First-principles data

DFT-r2SCAN predicts that ScSr4O5 (No. 87) has a calculated band gap of 0.00 eV. DFT-r2SCAN gives Ag3B2 (No. 2) a calculated band gap of 0.00 eV. DFT-r2SCAN gives Ta3Zr3Si2B (No. 189) a calculated band gap of 0.00 eV. DFT-HSE06 predicts that Li2C2O4·8H2O (No. 2) has a calculated band gap of 5.30 eV. r2SCANh gives Fe3O4 (Pmma) a calculated band gap of 0.00 eV. r2SCAN+rVV10 predicts that InCr2As3 (No. 1) has a calculated band gap of 0.00 eV. r2SCAN+U predicts that Sc2FeCuO6 (No. 12) has a calculated band gap of 0.40 eV. DFT-r2SCAN predicts that Ga6AlAs7 (R3) has a calculated band gap of 1.20 eV. DFT-r2SCAN gives Ta11Te4 (No. 10) (NM calculation) a calculated band gap of 0.00 eV. DFT-HSE06 predicts that Sb2Te2S (No. 166) has a calculated band gap of 0.46 eV. r2SCAN+rVV10 predicts that Ir2SnO7 (No. 71) has a calculated band gap of 0.00 eV. r2SCAN+rVV10 gives Sc2SnO4 (P21/c) a calculated band gap of 3.03 eV. r2SCAN+rVV10 gives MoZr3N5 (No. 2) a calculated band gap of 0.00 eV. evGW0 gives LiYZrON2 (R3m) a calculated band gap of 3.38 eV. DFT-r2SCAN predicts that GaMn6Ge (No. 187) has a calculated band gap of 0.00 eV. r2SCAN+rVV10 predicts that Ni3CuGeSi3 (Pm) has a calculated band gap of 0.00 eV.